Simulation summary

Q: What does r2SCAN+rVV10 give for a gain peak (mostly the antisymmetric C-H stretch of CH3 bonded to N; the higher in wavenumber of 2 such) in the infrared difference spectrum (after less before, reacting groups only, field normal to the surface, 20 cm-1 line width) of the step Zr-O-H* + Hf(NMe2)4 → Zr-O-Hf(NMe2)3* + HNMe2 (earlier: ZrCl4 binds at O-H and loses Cl as HCl, then H2O replaces the grafted group's Cl with OH, releasing HCl (three times)) on α-cristobalite SiO2(101) with 4.9 single silanols per nm² (1.6 nm² cell) (remark: such values missed their lab check in r2SCAN+rVV10; the product may have lower forms)?
A: The harmonic frequency is 3062 cm^-1.